CdIn<sub>3</sub>Ga<sub>8</sub> in P-4m2 was studied in r2SCAN, where its density of states within about 0.4 eV of the Fermi energy equals 0.392 states/eV per atom and its maximum zone-centre vibrational frequency of the computational cell equals 211.4 cm-1. Within optB88-vdW, SrYAu<sub>2</sub>Zn<sub>2</sub> in C2/m is found to have a theoretical band-gap energy of 0.0 eV. Within r2SCAN+D3(BJ), Si2Se3S in P21 is found to have a ΔE<sub>f</sub> of -0.6 eV atom⁻¹. Within PBEsol, ZnSnTeO<sub>6</sub> in P312 is found to have a min. optical phonon freq. at Γ (imag. as negative) of 100.2 cm-1, a mean clamped-ion dielectric constant of 4.559 and a long-wavelength refractive index n<sub>∞</sub> averaged over polarisation directions of 2.135. Within SevenNet-l3i5 (machine-learned potential), GdTeCl in P4/nmm is found to have an elastic stiffness c44 of 18.69 GPa, a Voigt-Reuss-Hill Poisson ratio ν<sub>VRH</sub> of 0.340, a polycrystalline longitudinal sound velocity of 3.627 km/s, a S-wave velocity of the polycrystalline material of 1.788 km/s and a Debye temperature derived from elastic moduli of 200.4 K. TeSeO<sub>6</sub> in R-3 (uniaxial [0001] strain of +2.4%) was studied in GW (G₀W₀@HSE06), where its theoretical band-gap energy equals 3.0 eV. CdIr<sub>2</sub>Sn<sub>2</sub> in P-3m1 (+3% biaxial strain parallel to (0001)) was studied in CHGNet 0.3.0 (machine-learned potential), where its volume equals 21 Å3/atom. Within LDA, Rh<sub>2</sub>PdSi<sub>2</sub> in P4/mbm is found to have a theoretical band-gap energy of 0.0 eV. Sc<sub>2</sub>InTe<sub>2</sub>S<sub>2</sub> in C2/m was studied in PBEsol, where its volumetric mass density equals 4.799 g/cm^3, its average nearest-neighbor distance equals 2.696 angstrom, its cell length a equals 14.72 angstrom, its b-axis length equals 3.621 angstrom, its length of lattice vector c equals 6.830 angstrom and its β (conventional cell) equals 95.24 °. Within PET-OMat-S (machine-learned potential), WTiAl<sub>10</sub> in P312 is found to have a volume of 16 Å3/atom. Sc<sub>3</sub>AlC in P6<sub>3</sub>/mmc (at the lattice parameters of Sc<sub>3</sub>AlO) was studied in LDA, where its density of states within about 0.2 eV of the Fermi energy equals 0.382 states/eV per atom. MgHgSi<sub>2</sub>As<sub>3</sub>P in P1 was studied in HSE06, where its volume equals 23 Å3/atom. Within r2SCAN, VW<sub>2</sub>CN<sub>2</sub> in C2 (at 5 GPa) (remark: without LO-TO splitting) is found to have a highest optical phonon frequency at Γ of 738 cm-1. Within SevenNet-0 (machine-learned potential), LaY3In4O12 in Pm is found to have a K<sub>0</sub> of 139 GPa. Within PBEsol, LiHSe in Cc (remark: without LO-TO splitting) is found to have a highest optical phonon frequency at Γ of 2226 cm-1. Within WC, beta-PtO2 in Pnnm (-4.5% uniaxial strain along [001]) is found to have a min. optical phonon freq. at Γ (imag. as negative) of 175.7 cm-1.